MACE-MPA-0 (machine-learned potential) gives Zr4CN2O (space group P2/m) an E$_{f}$ of -1.78 eV per atom. r2SCAN meta-GGA gives Cs2AgRhF6 (space group Fm-3m) (on the lattice of Cs2KRhF6) (remark: without LO-TO splitting) a highest phonon wavenumber at q = 0 (without LO–TO splitting) of 472 1/cm. r2SCAN meta-GGA gives TaAgCo2 (space group P4/mmm) a ρ(300 K) of 15.2 μΩ-cm. DFT (PBEsol) gives LaPt$_{2}$Sn (space group R$\bar{3}$m) a B$_{0}$ of 103 GPa. DFT (PBEsol) predicts that CsRb2LiF4 (space group Imm2) (remark: without LO-TO splitting) has a highest phonon wavenumber at q = 0 (without LO–TO splitting) of 371 1/cm. DFT (PBEsol) gives CdIn2SiO6 (space group R-3) a volume per atom of 11.4 A^3/atom. DFT-LDA predicts that Zr8CuRuRh2 (space group I4/mmm, #139) has a volume per atom of 18.2 A^3/atom. PET-OMat-S (machine-learned potential) predicts that Ta$_{5}$Mo (space group C2/m) has a volume per atom of 17.8 A^3/atom. DFT (PBEsol) predicts that MoSnPb (space group Ima2) has an E$_{f}$ of 0.17 eV per atom. r2SCAN meta-GGA gives SrLa$_{2}$Te$_{2}$F$_{4}$ (space group I4/mmm) (remark: doubtful) a low-frequency dielectric constant of 15.5. SevenNet-0 (machine-learned potential) predicts that KTlO$_{2}$ (space group P$\bar{3}$m1) has a lowest zone-center optical phonon frequency (negative if imaginary) of 55.61 1/cm. r²SCAN-L gives Ta$_{3}$ZrW$_{2}$ (space group P4/mmm) (on the lattice of Ta3NbW2) a D(E) averaged from about 0.2 eV below to about 0.2 eV above E$_{F}$ of 0.982 states/eV per atom. DFT (PBEsol) gives CaIrRh (space group Imma) (remark: without LO-TO splitting) a highest phonon wavenumber at q = 0 (without LO–TO splitting) of 252 1/cm. HSE06+BSE gives AlB2N3 (space group Cmc21) (+3% biaxial strain in the (001) plane) an E$_{B}$ of the lowest-lying direct exciton of 0.384 eV and an index of refraction at 589 nm (excitons included) of 2.191. PET-OMat-S (machine-learned potential) gives InB$_{4}$P$_{4}$Sb (space group I$\bar{4}$) an E$_{f}$ of -0.06 eV per atom. DFT-LDA predicts that PbCd5Te3S3 (space group P1) has a harmonic average of the effective mass of holes over crystal directions of 0.790 m₀. DFT-LDA predicts that Mg2AsN3 (space group Cmc21) has an E$_{f}$ of -0.75 eV per atom. HSE06 hybrid DFT gives BiSb$_{3}$O$_{2}$Se$_{4}$ (space group Cm) (remark: doubtful: it includes the strain energy of another functional's geometry) a ΔE$_{mix}$ vs. Cmc21 Bi$_{2}$OSe$_{2}$ and Cmc21 Sb$_{2}$OSe$_{2}$ of 6.426 meV/atom. r2SCAN meta-GGA gives Lu2Si2O7 (space group C2/m) (-3% biaxial strain in the (100) plane) (remark: without LO-TO splitting) a highest phonon wavenumber at q = 0 (without LO–TO splitting) of 1091 1/cm. r²SCAN+rVV10 gives PtPdSe$_{4}$ (space group P2$_{1}$/c) (remark: without LO-TO splitting) a highest phonon wavenumber at q = 0 (without LO–TO splitting) of 266 1/cm. HSE06 hybrid DFT predicts that InGa$_{2}$AlSb$_{2}$As$_{2}$ (space group Cm) (-3% uniaxial strain along [001], other dimensions held) has a mean nearest-neighbour (NN) spacing of 2.507 Å, a shortest center-to-vertex distance in the Al coordination polyhedron of 2.448 Å and a distance from Al to its farthest first-shell neighbor of 2.640 Å. HSE06 hybrid DFT gives VRh$_{2}$Sn (space group I4/mmm) a calculated band-gap energy of 0.00 eV. r2SCAN meta-GGA predicts that SrCa$_{4}$S$_{5}$ (space group C2/m) has a low-frequency dielectric constant of 10.9. r2SCAN meta-GGA predicts that Cs2NaMoF6 (space group Fm-3m) has a lowest zone-center optical phonon frequency (negative if imaginary) of 75.75 1/cm.